CH2C(CH)O adsorbed on Pt(111) / rev-vdW-DF2 / nearest surface Pt distance from adsorbate C: 2.06 Å / C–H bond distance in the adsorbate: 1.10 Å / longest intra-adsorbate C-C bond length: 1.51 Å / C–O bond distance in the adsorbate: 1.22 Å